Computed values

HSE06 hybrid DFT gives Al on Ga's site with added H near the interface of amorphous Al2O3 on β-Ga2O3(-201) (7.0 Å into the β-Ga2O3 from interface 1) (remark: one site in one model; shallow levels aren't counted; its depth differs with its charge) a stable charge across the gap of β-Ga2O3 of 1 e.